Computed values

LDA gives Ta4Pt2CoNiCu4Al4 (I-42m) (remark: doubtful: it includes the strain energy of another functional's geometry) a mixing energy relative to Ta2PtNiCu2Al2 and Ta2PtCoCu2Al2 in the P-4m2 structure of -0.452 meV atom⁻¹.